## Cs2PdSe2 (Immm)
evGW0 from r2SCAN results
minimum direct band gap (evGW0): 2.78 eV

## ZnGa<sub>2</sub>SiN<sub>4</sub> (I-42m, No. 121)
evGW0 from r2SCAN results
minimum direct band gap (evGW0): 4.46 eV